DFT results

Within rev-vdW-DF2, monoclinic Sn2Ge2Se3Te (Pm) (+0.8% uniaxial strain parallel to [010]) is found to have an average electron effective mass of 0.20 m0.